First-principles data

vdW-DF3-opt2 gives palladium diantimonide (Pnnm, No. 58) a density of states within about 0.2 eV of the Fermi level of 0.396 states/eV per atom.
DFT-PBEsol predicts that magnesium zirconate (R-3c, No. 167) has a formation energy of -3.07 eV per atom.
PBEsol+SOC gives Ba2RuRhGe2 (P-4m2, No. 115) (remark: doubtful: it includes the strain energy of another functional's geometry) a formation energy of -0.59 eV per atom.
DFT-PBEsol predicts that CuZnGe (F-43m, No. 216) has a bulk modulus of 99 GPa.